crystal; symmetry; theory; shear modulus [GPa]; Young's modulus [GPa]; Poisson ratio; density [g/cm³]; hydrostatic bulk modulus [GPa]; universal anisotropy index; experiment
Ba2MgSb2; Cmc21; r²SCAN+rVV10; 18.7; 47.0; 0.26; 4.73; 32.0; 0.65; -
Ba5O14V5; C2/m; r²SCAN+U; 41.1; 108; 0.32; 5.53; 97.4; 0.63; -
NaO8; R-3m; r2SCAN; 7.3; 18.5; 0.27; 1.86; 13.5; 0.81; -
Na6Fe2(CO3)4(SO4); Fddd; r²SCAN+U; 30.7; 79.1; 0.29; 2.90; 61.9; 0.02; Na6Fe2(CO3)4(SO4) (ferrotychite, Fd-3): density = 2.79 g/cm³
Ba3MgO9Ru2; P-3m1; r2SCAN; 87.1; 218; 0.25; 6.63; 144; 0.11; -
GaIrSc; Pnma; r2SCAN; 35.5; 98.5; 0.39; 10; 144; 0.89; -
Pd6Sb4Y; P-6m2; r2SCAN; 25.2; 70.6; 0.40; 9.42; 122; 0.20; -
Y2RhAl3; P63/mmc; r2SCAN; 65.3; 161; 0.24; 5.21; 102; 0.05; -
InPdSrZn2; Imm2; r2SCAN; 18.4; 50.1; 0.36; 6.69; 59.9; 0.72; -
FeGa3Sn2Y3; P-62m; r2SCAN; 43.1; 108; 0.25; 6.53; 72.8; 0.76; -
Ga2Mg2Y; I4/mmm; r2SCAN; 46.0; 111; 0.21; 4.35; 63.3; 0.12; -
Mg3NiGa3; C2/m; r2SCAN; 29.2; 76.5; 0.31; 4.53; 66.5; 0.37; -
fluorite-type NbH2; Fm-3m; r2SCAN; 82.4; 216; 0.31; 6.71; 187; 0.05; -
Ni4AuGa3; P4/mmm; r2SCAN; 44.3; 123; 0.39; 10.7; 178; 3.2; -
Cr2Pt9Ru; P4/mmm; r2SCAN; 88.7; 236; 0.33; 18.2; 234; 0.25; -
AlCuLaSi2; I-4m2; r2SCAN; 45.8; 119; 0.30; 5.23; 96.8; 0.28; -
Mn7SiO12; I41/acd; r²SCAN+U; 66.4; 178; 0.34; 4.77; 183; 0.29; density = 4.8 g/cm³ (braunite)
InMgSr3; Cmcm; r2SCAN; 14.4; 35.0; 0.21; 3.44; 20.5; 0.75; -
CoFe2Pt6; Fmmm; r2SCAN; 90.6; 241; 0.33; 17.3; 234; 0.61; -
AgGe4La2Pt; Amm2; r2SCAN; 38.7; 102; 0.32; 8.31; 91.0; 0.08; -
Ga5NiSc6; Cmmm; r2SCAN; 42.0; 109; 0.30; 5.15; 88.5; 2.8; -
C4H10Cl4O2W; Cc; r²SCAN+rVV10; 5.5; 14.3; 0.30; 2.66; 11.8; 0.52; -
Cu9In2Y; R-3m; r2SCAN; 45.3; 121; 0.33; 8.52; 122; 0.13; -
B2CaCoRu; I-4m2; r2SCAN; 53.7; 134; 0.25; 5.25; 88.0; 2.0; -